Calculated properties

formula	symmetry	method	volumetric mass density [g/cm^3]	mean nearest-neighbor separation [Å]	length of lattice vector a [Å]	unit-cell edge length c [Å]	average Y-site bond length (6 nearest neighbors) [Å]
barium yttrium silver oxide Ba2YAgO4	P4/mmm	HSE06	5.528	2.275	4.325	8.597	2.206